| Compound | Case | Theory | Remark | Change in the PtS2 conduction band edge measured from the polar layer's conduction band edge [eV] | Relative electrostatic potential shift ΔV_avg (PtS2 atomic-site average minus polar-layer atomic-site average) [V] |
|---|---|---|---|---|---|
| 1L-PtS2 on polar 1L-CuInP2S6 | √3×√3 on 1×1 cells, rotated by 30°, the polar layer strained to fit, as the polar layer's dipole switches from away from PtS2 to toward it | rev-vdW-DF2 with spin-orbit coupling | not checked against measurements | -0.899 | 0.721 |